{"compound": "orthorhombic Mg6Pd(001) surface", "space_group": "Cmcm", "system": "outermost layer Mg, subsurface 2 Mg and, on the other side, outermost layer Mg2Pd, subsurface Mg", "method": "r²SCAN", "average surface energy [J/m2]": 0.94, "directionally averaged mean tensile surface stress f [N/m]": 0.5}
{"compound": "tetragonal SrPt2Al2(001) surface", "space_group": "I4/mmm", "system": "outermost layer Pt, subsurface 2 Al and, on the other side, outermost layer Sr, subsurface Pt", "method": "r²SCAN", "average surface energy [J/m2]": 1.17, "directionally averaged mean tensile surface stress f [N/m]": 0.7}
{"compound": "Sc6S5", "space_group": "C2/m", "system": "(001) surface, ending in 3 Sc over 3 S and, on the other side, ending in 2 S over 3 Sc", "method": "r²SCAN", "average surface energy [J/m2]": 1.38, "directionally averaged mean tensile surface stress f [N/m]": 0.7}
{"compound": "trigonal CaMgPt2Si2(10-10) surface", "space_group": "P-3m1", "system": "outermost layer PtSi, subsurface PtSi and, on the other side, outermost layer CaMg, subsurface PtSi", "method": "r²SCAN", "average surface energy [J/m2]": 1.40, "directionally averaged mean tensile surface stress f [N/m]": 0.6}
{"compound": "tetragonal SrMgZnGe2(101) surface", "space_group": "I-4m2", "system": "outermost layer Mg, subsurface Ge and, on the other side, outermost layer Sr, subsurface Zn", "method": "r²SCAN", "average surface energy [J/m2]": 0.85, "directionally averaged mean tensile surface stress f [N/m]": 1.2}
{"compound": "hexagonal RbMg(CO3)F(0001) surface", "space_group": "P-62m", "system": "outermost layer RbF, subsurface MgCO3 and, on the other side, outermost layer MgCO3, subsurface RbF", "method": "r²SCAN", "average surface energy [J/m2]": 0.47, "position of filled surface states above the valence band edge [eV]": 0.37, "directionally averaged mean tensile surface stress f [N/m]": 1.1}
{"compound": "hexagonal Y3Mg3IrPd2(0001) surface", "space_group": "P-62m", "system": "outermost layer Y3Ir, subsurface Mg3Pd2 and, on the other side, outermost layer Mg3Pd2, subsurface Y3Ir", "method": "r²SCAN", "average surface energy [J/m2]": 1.19, "directionally averaged mean tensile surface stress f [N/m]": 0.8}
{"compound": "trigonal IrSn4(10-10) surface", "space_group": "P3_121", "system": "outermost layer Sn, subsurface Ir and, on the other side, outermost layer Sn, subsurface Sn and IrSn2", "method": "r²SCAN", "average surface energy [J/m2]": 0.84, "directionally averaged mean tensile surface stress f [N/m]": 0.7}
{"compound": "chalcopyrite-type CuPN2(101) surface", "system": "outermost layer a half layer of Cu, subsurface N", "method": "r²SCAN", "average surface energy [J/m2]": 1.82, "directionally averaged mean tensile surface stress f [N/m]": 1.7}
{"compound": "rhombohedral Pd3CuAl4(01-12) surface", "space_group": "R3", "system": "outermost layer Al, subsurface PdAl and Pd and, on the other side, outermost layer Al, subsurface PdAl and Cu", "method": "r²SCAN", "average surface energy [J/m2]": 1.77, "directionally averaged mean tensile surface stress f [N/m]": 1.8}
{"compound": "orthorhombic La2Mg4PtAg(001) surface", "space_group": "Amm2", "system": "outermost layer a half layer of La, subsurface La, 2 Mg and Pt and, on the other side, outermost layer a half layer of La, subsurface 2 Mg and Ag", "method": "r²SCAN", "average surface energy [J/m2]": 0.96, "directionally averaged mean tensile surface stress f [N/m]": 0.9}
{"compound": "LiGe", "space_group": "I41/a", "system": "(101) surface, ending in Ge over 2 Li and, on the other side, ending in Li over Li, Ge and Ge", "method": "r²SCAN", "average surface energy [J/m2]": 0.67, "directionally averaged mean tensile surface stress f [N/m]": 0.6}